compound, symmetry, system, theory, result
orthorhombic Hf4BeN2, Cmcm, (023) surface plane, DFT-r2SCAN, vacuum work function 3.54 eV
rhombohedral MnNi4Zn3, R-3m, (01-18) surface plane, DFT-r2SCAN, vacuum work function 4.70 eV
Ca2NiWO6, P21/c, -, "a search for hops corrected in HSE06 (with a learned potential, which alone relaxed some or all structures)", lowest barrier to long-range interstitial Cu migration with the HSE06 hybrid functional 0.369 eV
orthorhombic Cs2Cd3Te4, Ibam, (001) surface plane, r2SCAN+rVV10, surface energy γ 0.29 J/m²
pyrochlore Y2Ti2O7, -, -, "the study of doping limits (r2SCAN, against HSE06's band edges)", "upper limit of the Fermi level under n-type doping, measured down from the CBM 0.428 eV; p-type doping limit above the VBM 1.56 eV"
rhombohedral ScCrO3, R-3, -, DFT-HSE06, calculated minimum direct band gap 4.78 eV
perovskite LaInO3, -, (001) surface plane, DFT-r2SCAN, surface energy γ 1.23 J/m²
rhombohedral NdDyTe2, R-3m, -, r2SCAN+rVV10, bulk modulus 69 GPa
Pt5Se4, P21/c, -, DFT-r2SCAN, G-modulus 54 GPa; modulus of elasticity 144 GPa
tetragonal MgHfN2, I41/amd, -, "a calculation of effective masses (r2SCAN on HSE06's structure, without spin-orbit coupling)", abs(Ev↑ − Ev↓) 0.00 eV
triclinic AlI3Cl6, P-1, -, r2SCAN+rVV10, self-trapped hole (STH) binding energy 0.182 eV; self-trapped hole level depth 0.39 eV
monoclinic Zn3Te2Se, Cc, -, an optimally tuned hybrid with spin-orbit coupling, calculated band gap 2.48 eV
A15 Ta3Au, -, (210) surface plane, r2SCAN+rVV10, vacuum work function 4.48 eV
tetragonal CuIn3As2Se2, P-4m2, -, DFT-r2SCAN, total magnetic moment per atom 0.00 μB/atom
UNi5, F-43m, "neutral Ni vacancy, Ni-rich", DFT-r2SCAN, formation enthalpy 1.29 eV
CuZnGaSe3, I-42d, -, DFT-r2SCAN, formation enthalpy -0.66 eV atom⁻¹